First-principles data

- BaSn2P2 [R-3m]: HSE06 hybrid DFT assured DOS mass md* for holes from HSE06 0.28 m_0